Simulation summary

MACE-MPA-0 (machine-learned potential) run on Pb₂SnTi₃O₉ (P4/mmm), at 8 GPa finished: atomic volume = 12.0 Å^3/atom
MACE-MPA-0 (machine-learned potential) run on Na₂SnCSbO₇ (P2₁/m) finished: atomic volume = 15.5 Å^3/atom
AM05 run on AuAg₃In₃Ga (Amm2), -2% biaxial strain in the (010) plane finished: atomic volume = 19.1 Å^3/atom
HSEsol run on SiGe (P3m1) finished: calculated E_g = 0.96 eV; vs experiment: Si0.5Ge0.5 (alloy, amorphous): optical gap 1.43 eV (film, hydrogenated a-Si,Ge:H, about 50 at.% Ge, magnetron sputtered, Tauc plot)